formula & method & remark & reaction threshold energy from thermochemistry at 0 K [eV] \\
\hline
gas-phase dissociative ionization e⁻ + AlEtCl2 → AlEtCl⁺ + Cl + 2 e⁻ & CCSD(T)//ωB97X-D3(BJ) & not checked against measurements & 11.96 \\